PbSn2Se2Te (space group P3m1, #156) / HISS+SOC / calculated direct band gap: 0.389 eV